We ran RPBE//rev-vdW-DF2 on CFO adsorbed on Ru(0001) (remark: the same calculation in rev-vdW-DF2 missed its lab check; some starts fell apart, so it may be short-lived) and found that its formation energy (against H2O(g), CH4(g), HF(g) and H2(g)) is 2.13 eV. When Mo((CH3)3CN)(N(CH3)2) adsorbed on Mo(110) is calculated with RPBE//rev-vdW-DF2 (remark: the same calculation in rev-vdW-DF2 missed its lab check), the formation energy (against Mo(s), CH4(g), NH3(g) and H2(g)) is 5.71 eV. We ran HISS on interstitial O2 in low-density a-InGaZnO4 (4.75 g/cm³) (at a site beside a void where it rests at charge 0 as a triplet O2 molecule, with O bonded to no metal, and O bonded to no metal, Fermi level at the conduction band minimum, against O2 gas) (remark: a learned potential made the glass; not checked against measurements, and a related check on crystals missed; without dispersion; one site in one model) and found that its formation energy (charge 0) is 0.00 eV, its formation energy (charge -1) is -0.80 eV and its formation energy (charge -2) is -1.22 eV.